Simulation summary

SiOCH, modeled as methylated amorphous SiO<sub>2</sub> with 2.8 Si-CH<sub>3</sub> and 1.4 OH per nm², full inhibitor layer of 1,3-dimethylimidazol-2-ylidene (bound by IMe + H* → C5H9N2*), 1.45 nm² slab cell, inhibitor loading 0.7 molecules/nm²
functional: r2SCAN+rVV10
remark: one more molecule would fit; one patch of a glass that a learned potential made; the slab may have a lower form; this layer may not form
fraction of the surface shadowed by the molecules' van der Waals spheres: 0.21
widest opening diameter: 9.3 Å
mean height of the topmost atoms of the molecules above the surface: 1.5 Å

interstitial hydrogen in amorphous indium gallium zinc oxide (In:Ga:Zn = 2:2:1), number of atoms: 168, sample index: 1
functional: HISS + transition-state theory with r2SCAN prefactors
remark: a learned potential made the glass; the activation energy is too high, to judge by measurements
common logarithm of the defect's diffusion coefficient in cm² s⁻¹, charge state +1, 100 °C: -19.5
common logarithm of the defect's diffusion coefficient in cm² s⁻¹, charge state +1, 200 °C: -15.5
common logarithm of the defect's diffusion coefficient in cm² s⁻¹, charge state +1, 300 °C: -12.9
common logarithm of the defect's diffusion coefficient in cm² s⁻¹, charge state +1, 400 °C: -11.1

amorphous InGaZnO_x (In/Ga/Zn molar ratio 2/1/2), O atom (bonded to 3 In; 2.91 Å from the defect) at an O vacancy holding one H (charge -1; as H on metal; the missing O was bonded to 3 In and 1 Ga; nearest metals Ga at 1.6 Å, In at 2.2 Å, In at 2.4 Å, In at 2.5 Å and Ga at 3.4 Å)
functional: LAK on r2SCAN geometries
remark: such values missed their lab check; a learned potential made the glass; the structure isn't a minimum in HSE06; it may ionize in a larger cell; metals trap two of the electrons, and in HSE06 such forms are almost never as stable as charge +1
C_Q (e²qQ/h) of ¹⁷O: 5.54 MHz

InGaZnO<sub>4</sub> [P2/m], vacancy–Sn defect pair (V<sub>O</sub>–Sn<sub>Ga</sub>), no cation disorder, O site with first shell of 2 Ga + 2 Zn at mean distance 1.99 Å, net spin moment 1 μB in charge state +2 and 0 μB in charge state +1
functional: DD-r2SCAN
remark: one charge is never the lowest (negative U); the pair isn't bound at some charges
mass-weighted displacement ΔQ between charge states +2 and +1: 3.99 amu^½ Å
peak atomic displacement for the +2/+1 charge-state pair: 0.24 Å